PBEsol ΔSCF on r2SCAN+rVV10 geometries run on amorphous Al2O3 with 7.2 OH per nm², surface O atom (bonded to 2 Al, and to Al of the adsorbate; accepting an H bond from O; 1.3 Å below the adsorbate-free surface's top heavy atom) beside reacted Al(NMe2)3 (turned into C6H19AlN3 (with H from the slab, on Al and O)), coverage 0.90 per nm² (remark: its lab check passed, but had no case like this; one small patch, and a learned potential made the glass; the surface is metastable, as it has a lower form; other products may be lower) finished: E_B(O 1s) (adsorbate-free surface E_vac = 0, calibrated to one experimental line) = 536.22 eV, ΔE_B(O 1s) relative to the substrate line = 0.18 eV